Ir4YBiO12 (C2/m) by r²SCAN+rVV10 (remark: doubtful: it includes the strain energy of another functional's geometry) -> alloy formation enthalpy from the P-31m parent compounds Ir2BiO6 and Ir2YO6 1.083 meV/atom